Calculated properties

Crystal & Symmetry & Case & Functional & Remark & Result \\
\hline
(101)-oriented F$_2$RuY$_2$ surface & I4/mmm, #139 & film 13.5 angstroms in thickness & PBEsol & - & work function 3.61 eV \\
YTaAl & P4/nmm & (100) surface, 8.1 Å film & r2SCAN+SOC & - & work function 3.50 eV \\
Al$_3$CoSn$_2$Zr$_3$ & P-62m, #189 & - & PBEsol & - & density of states within about 0.2 eV of the Fermi level 0.626 states/eV per atom; spin polarisation near the Fermi level -1.36 %; shear modulus (Hill average) 61.24 GPa; Young's modulus (Hill average) 155.7 GPa; elastic constant C11 171.5 GPa; elastic constant C12 86.15 GPa \\
N$_3$ScZr$_2$ & P-3m1, #164 & - & SevenNet-0 (machine-learned potential) & - & bulk modulus 246 GPa \\
As$_3$MgP & Pc, #7 & - & HSE06 & - & median energy of the optical transitions 4.796 eV; energy of mixing from MgP4 and MgAs4 in the P21/c structure 22.21 meV/atom \\
ordered InP$_{0.5}$As$_{0.5}$ & Pca2$_1$, #29 & - & PBEsol & - & bulk modulus 60 GPa \\
D022 VAl3 & I4/mmm & (100) surface, 3.7 Å film & LDA & - & theoretical band gap 0.00 eV \\
InAl3P2Sb2 & P3m1 & (11-20) surface, 4.2 Å film & r2SCAN+D3(BJ)+SOC & doubtful: it includes the strain energy of another functional's geometry & surface energy 0.63 J/m² \\
(100)-oriented La$_5$SiTe$_4$ surface & I4/m, #87 & film 10.0 angstroms in thickness & HSE06 & doubtful & density of states within about 0.2 eV of the Fermi level 0.382 states/eV per atom \\
CuHfIrSc & F-43m, #216 & - & BEEF-vdW & - & density of states within about 0.4 eV of the Fermi level 0.677 states/eV per atom \\
GaInSSe & R3m, #160 & Co$_\text{In}$ (next to 1 Ga and 3 S), 25% Co substitution & PBEsol+DMFT & - & largest lasting moment of a d shell in the paramagnet 0.736 μB; largest instantaneous moment of a d shell 1.627 μB \\
CdMg$_2$S$_4$Zn & Cm, #8 & - & HSEsol & - & theoretical band gap 3.19 eV \\
Mg$_3$S$_4$Se$_2$Zn$_3$ & Cm, #8 & Al$_\text{Zn}$ (site 1 of 3), 11.1% Al substitution & HSE06 & doubtful & net spin moment of the cell 0.500 μB; largest spin moment on one atom 0.044 μB \\
Pt$_6$Zn$_5$Zr & C2/m, #12 & - & r2SCAN & - & density of states within about 0.4 eV of the Fermi level 0.238 states/eV per atom \\
(10-11)-oriented Pt$_2$Te surface & P6$_3$/mmc, #194 & film 12.6 angstroms in thickness & PET-OMat-S (machine-learned potential) & - & surface energy 0.89 J/m² \\
BaSr8Ca4 & I4/m & - & optB88-vdW & doubtful: it includes the strain energy of another functional's geometry & energy of formation 0.03 eV per atom \\
Co$_3$IrPt$_4$Si$_4$ & I-42m, #121 & - & SevenNet-l3i5 (machine-learned potential) & - & bulk modulus 219 GPa \\
AlNaO$_6$Pb$_2$ & R3, #146 & neutral Na$_\text{Al}$, supercell of 40 atoms & DD-r2SCANH & doubtful & theoretical widest gap near the Fermi level 1.925 eV \\
(100)-oriented HfMg$_2$O$_4$ surface & C2/m, #12 & film 10.6 angstroms in thickness & r2SCAN & - & surface energy 0.81 J/m² \\
(100)-oriented Ag$_7$Pd$_5$ surface & C2/m, #12 & film 12.9 angstroms in thickness & r2SCAN & - & surface energy 1.28 J/m² \\
Co$_4$IrRu$_2$ & R3m, #160 & - & MACE-MPA-0 (machine-learned potential) & without LO-TO splitting & top optical phonon 230 cm⁻¹ \\
(11-20)-oriented Br$_6$GeScTl surface & P312, #149 & film 14.0 angstroms in thickness & HSE06 & - & mean distance to the nearest neighbour 2.658 Å; distance between the film's outermost nuclei 13.52 Å; shortest distance between two atoms 2.477 Å \\
CaAu2GeS2Se2 & C2 & - & r2SCAN & - & hole mass (harmonic mean over directions) 0.660 m_e \\
Ba$_5$Bi$_2$O$_2$ & P4/mmm, #123 & neutral V$_\text{Ba}$ (14-fold site), 36-atom supercell, referenced to the pure elements & r2SCAN & doubtful & defect formation energy 4.34 eV \\
V$_2$AlC (vanadium aluminium carbide) & R3m, #160 & (11-20) face, film 8.6 angstroms in thickness & r2SCAN+D3(BJ)-ATM & - & density of states within about 0.2 eV of the Fermi level 0.613 states/eV per atom \\
N$_6$TiZr$_5$ & C2/m, #12 & neutral V$_\text{Zr}$ (site 3 of 3), supercell of 36 atoms & HSE06 & - & density of states within about 0.4 eV of the Fermi level 0.256 states/eV per atom \\
YScInN3 & P4/nmm & - & HSE06 & - & energy of formation -1.17 eV per atom \\
SrGe$_2$ (strontium digermanide) & R-3m, #166 & - & r2SCAN & - & lattice constant a 4.114 Å; lattice constant c 31.93 Å \\
(001)-oriented O$_4$RhTa surface & P2/c, #13 & film 10.2 angstroms in thickness & r2SCAN+rVV10 & - & electron affinity 5.53 eV \\
AlN$_2$Zr$_4$ & Cmcm, #63 & - & PBEsol & doubtful: it relaxed to a cell whose proportions differ from the given one's by over 8% & density of states within about 0.4 eV of the Fermi level 0.411 states/eV per atom \\
Al$_5$Pt$_{11}$ & P2/m, #10 & neutral V$_\text{Pt}$ (site 1 of 7), supercell of 32 atoms & r2SCAN & - & density of states within about 0.4 eV of the Fermi level 0.342 states/eV per atom \\
Pd9AgZn2 & P4/mmm & neutral Ag-on-Pd antisite (site 2 of 4), 48-atom cell, from the pure elements & r2SCAN & - & defect formation energy 0.23 eV \\